Calculated properties

1. Fe [Im-3m], cleavage through a sheet of P on Fe sites in the (100) plane, 3.22 P per nm² or 1 per 4 primitive cells of the plane, neutral cell, cut between atomic planes 1.39 Å apart: r²SCAN on rescaled PBEsol geometries (remark: not checked against measurements) W_sep(with P) − W_sep(pure) per P atom for rigid cleavage -0.72 eV, ideal cleavage strength (rigid separation, estimated at the opening where the PBEsol stress peaks) 29.3 GPa, relative change in peak traction with respect to the pure crystal, estimated at the PBEsol peak opening -9.2 %
2. solution-phase (water) oxidation of the Si-C bond of Si(OH)F2-CH3, a low-k organosilicate cluster model, by ethaneperoxoic acid, explicit solvation by 3 extra waters, 1 molar etchant, oxidation in more than one elementary step: PBE0-D3(BJ)/SMD//B3LYP-D4 (remark: this method missed its lab check) effective activation Gibbs energy at 25 °C (maximum rise above the lowest preceding minimum, reactants included) 120.8 kJ/mol, log10 of the Eyring rate constant per bond (s⁻¹) at 25 °C and 1 M etchant -8.4
3. Ca,Mo co-doped antipolar orthorhombic Pbca HfO2 with 3.12% Ca and 3.12% Mo on the cation sites, relaxed lattice parameters and positions (zero stress), one Hf30CaMoO64 SQS, no configurational averaging: DFT (r2SCAN) (remark: not checked against measurements) short lattice constant of the pseudocubic cell 5.010 Å, intermediate pseudocubic lattice parameter 5.070 Å, pseudocubic long-axis length 5.230 Å
4. Co atom inserted into amorphous Hf2Si2O5N2, defect charge -1, E_F at mid-gap, mean over cells (lowest-energy site in each): HSE06 on r²SCAN geometries (remark: not checked against measurements; a learned potential made the glass) E_sol (ref. free Co atom) -0.45 eV
5. α-cristobalite SiO2(101) with 4.9 single Si-OH groups per nm², reaction O-GaEt2* + O3 → O-GaEt(OOOEt)* (oxidant's insertion; following O-H* + GaEt3 → O-GaEt2* + C2H6; the grafted Ga is bonded to one O and one OH of the surface), 1.63 nm² supercell: r²SCAN+rVV10 d_Ga-O (new bond, final state) 1.86 Å, d_C-O (new bond, final state) 1.43 Å
6. 1L WS2 covered by amorphous HfO2, Hf atom (bonded to 5 O at 2.00 to 2.29 Å and 1 Hf at 3.79 Å; 2.0 Å from the defect's centre; 5.5 Å into the amorphous HfO2 from the interface) at an O vacancy (charge 0; 4.2 Å into the amorphous HfO2 from the interface) in a stack: r²SCAN ΔSCF on HSE06+D3(BJ) geometries (remark: atoms' shifts narrowly missed their lab check; one small model of the interface; the frozen core made Hf's shifts 21% too large in test molecules) XPS binding-energy shift of Hf 4f from the same atom's defect-free value -0.48 eV
7. single Bi adatom at a close-packed step of V(110): DFT (PBEsol) (remark: the same calculation in r2SCAN+rVV10 missed its lab check on barriers; the adatom is metastable, as it's lower once it enters or rearranges the surface; a lower route may have been missed) step-descent barrier by exchange, from the upper step edge 0.400 eV
8. C2H6 adsorbed on bare β-Si3N4(0001), coverage 0.67 per nm², intact: RPBE-D3//r²SCAN+rVV10 (remark: not checked against measurements; the surface is metastable, as it has a lower form; at best metastable, as a reacted form is lower in r2SCAN+rVV10) E_ad (negative values indicate attraction to the surface) -0.42 eV